Simulation summary

Q: What does LAK on r2SCAN geometries give for an In atom (bonded to 5 O; 3.85 Å from the defect) at interstitial H (charge -1; as H on metal; nearest metals Ga at 1.5 Å, In at 3.0 Å, Ga at 3.2 Å, Ga at 3.4 Å and Ga at 3.5 Å) in low-density a-InGaZnO4 (ρ = 4.75 g/cm³) (remark: such values missed their lab check, which had only other elements; a learned potential made the glass; usually not the lowest form at this charge)?
A: The ¹¹⁵In NQCC (C_Q) is -242 MHz.